First-principles data

Compound  Symmetry  System  Theory  Result
diiron silicide  P3̄m1, #164  XPS Fe 2p signal, reference: LaFePO, in space group 129  r2SCAN  binding energy EB (EF = 0) 707.29 eV; ΔBE 0.49 eV; core-level shift in the initial-state approximation 0.22 eV; final-state relaxation component of ΔBE 0.27 eV
Cu₂HgSnTe₄  I4̄2m, #121  XPS Te 3d signal, reference: NiTe2, in space group 164  r2SCAN  binding energy EB (EF = 0) 573.06 eV; ΔBE 0.44 eV; core-level shift in the initial-state approximation -0.27 eV; final-state relaxation component of ΔBE 0.71 eV
bcc iron  -  XPS Fe 2p signal, reference: LaFePO, in space group 129  r2SCAN  binding energy EB (EF = 0) 706.89 eV; ΔBE 0.09 eV; core-level shift in the initial-state approximation -0.09 eV; final-state relaxation component of ΔBE 0.19 eV
CoPd2Te2  Ibam  Te 3d core level, reference: NiTe2, in space group 164  r2SCAN  binding energy EB (EF = 0) 573.40 eV; ΔBE 0.78 eV; core-level shift in the initial-state approximation 0.48 eV; final-state relaxation component of ΔBE 0.30 eV
LaPd₂Si₂  I4/mmm, #139  XPS Si 2p signal, reference: silicon, in space group 227  r2SCAN  binding energy EB (EF = 0) 98.61 eV; ΔBE -0.18 eV; core-level shift in the initial-state approximation 0.29 eV; final-state relaxation component of ΔBE -0.48 eV
θ-Fe₄Al₁₃  -  XPS Fe 2p signal, reference: LaFePO, in space group 129  r2SCAN  binding energy EB (EF = 0) 706.80 eV; ΔBE 0.00 eV; core-level shift in the initial-state approximation -0.07 eV; final-state relaxation component of ΔBE 0.07 eV
antiperovskite Sc3InN  Pm-3m  In 3d5/2 core level  HSE06  binding energy EB (EF = 0) 441.13 eV
D03 Fe₃Co  -  XPS Fe 2p signal, reference: LaFePO, in space group 129  r2SCAN  binding energy EB (EF = 0) 707.13 eV; ΔBE 0.33 eV; core-level shift in the initial-state approximation 0.02 eV; final-state relaxation component of ΔBE 0.31 eV
Ti₆AlBi  Amm2, #38  XPS Al 2p signal, reference: aluminium, in space group 225  r2SCAN  binding energy EB (EF = 0) 71.44 eV; ΔBE -1.26 eV; core-level shift in the initial-state approximation -1.46 eV; final-state relaxation component of ΔBE 0.20 eV
rock-salt zirconium nitride  -  XPS Zr 3d signal, reference: zirconium, in space group 194  r2SCAN  binding energy EB (EF = 0) 179.77 eV; ΔBE 0.97 eV; core-level shift in the initial-state approximation 0.84 eV; final-state relaxation component of ΔBE 0.12 eV
D022 vanadium trialuminide  -  XPS Al 2p signal, reference: aluminium, in space group 225  r2SCAN  binding energy EB (EF = 0) 72.27 eV; ΔBE -0.43 eV; core-level shift in the initial-state approximation -0.78 eV; final-state relaxation component of ΔBE 0.35 eV
TiNiSi-type MnCoGe  -  XPS Co 2p signal, reference: CoTe2, in space group 164  r2SCAN  binding energy EB (EF = 0) 778.14 eV; ΔBE 0.08 eV; core-level shift in the initial-state approximation 0.20 eV; final-state relaxation component of ΔBE -0.12 eV
dicobalt carbide  Pnnm, #58  XPS C 1s signal, reference: graphite, in space group 194  r2SCAN  binding energy EB (EF = 0) 283.42 eV; ΔBE -0.98 eV; core-level shift in the initial-state approximation 0.21 eV; final-state relaxation component of ΔBE -1.18 eV
B11 TiAg  -  XPS Ag 3d5/2 signal  HSE06  binding energy EB (EF = 0) 366.48 eV
MnFeGe  P3̄m1, #164  XPS Fe 2p signal, reference: LaFePO, in space group 129  r2SCAN  binding energy EB (EF = 0) 706.99 eV; ΔBE 0.19 eV; core-level shift in the initial-state approximation 0.09 eV; final-state relaxation component of ΔBE 0.10 eV
NiPd3Si4  P21/m  Pd 3d core level, reference: palladium, in space group 225  r2SCAN  binding energy EB (EF = 0) 337.69 eV; ΔBE 2.61 eV; core-level shift in the initial-state approximation 1.93 eV; final-state relaxation component of ΔBE 0.68 eV
MnFeAl₁₂  Amm2, #38  XPS Al 2p signal, reference: aluminium, in space group 225  r2SCAN  binding energy EB (EF = 0) 72.55 eV; ΔBE -0.15 eV; core-level shift in the initial-state approximation -0.32 eV; final-state relaxation component of ΔBE 0.17 eV
MoSb₂Se  P2₁/c, #14  XPS Mo 3d signal, reference: molybdenum, in space group 229  r2SCAN  binding energy EB (EF = 0) 228.01 eV; ΔBE 0.11 eV; core-level shift in the initial-state approximation 0.29 eV; final-state relaxation component of ΔBE -0.18 eV
NbO  Pm-3m  Nb 3d5/2 core level  HSE06  binding energy EB (EF = 0) 202.48 eV
C49-titanium disilicide  -  XPS Ti 2p3/2 signal  HSE06  binding energy EB (EF = 0) 453.88 eV
AlV₂O₄  I4₁/amd, #141  XPS O 1s signal, reference: IrO2, in space group 136  r2SCAN  binding energy EB (EF = 0) 530.83 eV; ΔBE 0.83 eV; core-level shift in the initial-state approximation -0.35 eV; final-state relaxation component of ΔBE 1.18 eV
orthorhombic Y₃Ge₅  -  XPS Ge 3d signal, reference: germanium, in space group 227  r2SCAN  binding energy EB (EF = 0) 28.78 eV; ΔBE -0.58 eV; core-level shift in the initial-state approximation -0.26 eV; final-state relaxation component of ΔBE -0.33 eV
Fe₅SiB₂  I4/mcm, #140  XPS B 1s signal, reference: ZrB2, in space group 191  r2SCAN  binding energy EB (EF = 0) 187.83 eV; ΔBE -0.07 eV; core-level shift in the initial-state approximation 0.35 eV; final-state relaxation component of ΔBE -0.42 eV
cubic SrRuO3  Pm-3m  Sr 3d core level, reference: strontium, in space group 225  r2SCAN  binding energy EB (EF = 0) 133.14 eV; ΔBE -1.06 eV; core-level shift in the initial-state approximation -2.21 eV; final-state relaxation component of ΔBE 1.15 eV
Zr₂AsPS₂  Imm2, #44  XPS P 2p signal, reference: CoP, in space group 62  r2SCAN  binding energy EB (EF = 0) 127.82 eV; ΔBE -1.68 eV; core-level shift in the initial-state approximation -1.80 eV; final-state relaxation component of ΔBE 0.12 eV
Co₂AlSi₂  P3̄m1, #164  XPS Si 2p signal, reference: silicon, in space group 227  r2SCAN  binding energy EB (EF = 0) 99.51 eV; ΔBE 0.72 eV; core-level shift in the initial-state approximation 0.87 eV; final-state relaxation component of ΔBE -0.15 eV
AuCrTe₄  P2/m, #10  XPS Cr 2p signal, reference: chromium, in space group 229  r2SCAN  binding energy EB (EF = 0) 573.82 eV; ΔBE -0.44 eV; core-level shift in the initial-state approximation -0.68 eV; final-state relaxation component of ΔBE 0.24 eV
CrRh2Te4  C2/m  Rh 3d core level, reference: rhodium, in space group 225  r2SCAN  binding energy EB (EF = 0) 307.18 eV; ΔBE -0.02 eV; core-level shift in the initial-state approximation -0.26 eV; final-state relaxation component of ΔBE 0.24 eV
Sr₄Nb₃VO₁₂  Im3̄m, #229  XPS Nb 3d signal, reference: niobium, in space group 229  r2SCAN  binding energy EB (EF = 0) 205.08 eV; ΔBE 2.78 eV; core-level shift in the initial-state approximation 3.17 eV; final-state relaxation component of ΔBE -0.40 eV
CaCu₂Al₂  I4/mmm, #139  XPS Ca 2p3/2 signal  HSE06  binding energy EB (EF = 0) 344.55 eV
γ-Rh₂Zn₁₁  -  XPS Zn 2p signal, reference: zinc, in space group 194  r2SCAN  binding energy EB (EF = 0) 1021.43 eV; ΔBE -0.37 eV; core-level shift in the initial-state approximation -0.38 eV; final-state relaxation component of ΔBE 0.02 eV
NbGe2  P6222  Ge 3d core level, reference: germanium, in space group 227  r2SCAN  binding energy EB (EF = 0) 28.95 eV; ΔBE -0.41 eV; core-level shift in the initial-state approximation -0.06 eV; final-state relaxation component of ΔBE -0.34 eV